| formula | system | theory | result |
|---|---|---|---|
| MoOI2* on Si-terminated Mo5Si3(110) | - | rev-vdW-DF2 | shortest Mo-Si distance (adsorbate Mo, surface Si) 2.45 Å; minimum Mo-Mo bond length between adsorbate and surface 2.83 Å; shortest I-Mo distance (adsorbate I, surface Mo) 2.81 Å; shortest O-Si distance (adsorbate O, surface Si) 1.67 Å; longest molybdenum-iodine bond length in the adsorbate 2.93 Å; Mo–O bond distance in the adsorbate 1.98 Å |
| MoH2(cyclo[CCHCHCHCH])Cp adsorbed on Si-terminated Mo3Si(110) | - | rev-vdW-DF2 | shortest Mo-Si distance (adsorbate Mo, surface Si) 2.64 Å; minimum Mo-Mo bond length between adsorbate and surface 2.71 Å; shortest C-Si distance (adsorbate C, surface Si) 1.93 Å; shortest C-Mo distance (adsorbate C, surface Mo) 2.55 Å; shortest H-Mo distance (adsorbate H, surface Mo) 1.89 Å; longest molybdenum-carbon bond length in the adsorbate 2.37 Å |
| Mo((CH3)3CN)2(CH3NCH2)(N(CH3)2) adsorbed on Si-terminated hexagonal MoSi2(10-11) | - | rev-vdW-DF2 | shortest Mo-Si distance (adsorbate Mo, surface Si) 2.90 Å; minimum Mo-Mo bond length between adsorbate and surface 3.02 Å; shortest C-Si distance (adsorbate C, surface Si) 1.91 Å; shortest N-Si distance (adsorbate N, surface Si) 1.86 Å; longest molybdenum-nitrogen bond length in the adsorbate 2.28 Å; longest carbon-nitrogen bond length in the adsorbate 1.57 Å |
| MoCl4 on Mo(110) with 10.7 preadsorbed Si atoms per nm² | 1.12 nm² cell | rev-vdW-DF2 | shortest Mo-Si distance (adsorbate Mo, surface Si) 2.51 Å; shortest Cl-Si distance (adsorbate Cl, surface Si) 2.28 Å; longest molybdenum-chlorine bond length in the adsorbate 2.50 Å |